Simulation summary

r2SCAN meta-GGA run on La9Ni2Sb8 in P31m finished: maximum local magnetic moment = 0.14 μB, saturation magnetization = 0.01 T, unsigned degree of spin polarisation at E_F = 8 %, E(lowest non-FM order) − E(FM) = 21 meV per magnetic atom
DFT (PBE) run on Si5C2N4 in P31m finished: E_f = -0.73 eV per atom
r2SCAN+U fit to orders run on FeInO3 in R3m, transition: Néel finished: paramagnetic Curie temperature θ_p by total-energy mapping of magnetic orders = -1154 K
r2SCAN meta-GGA run on KLuO2 in R-3m finished: crystallographic density D_x = 6.72 g/cc, E_coh = 5.73 eV per atom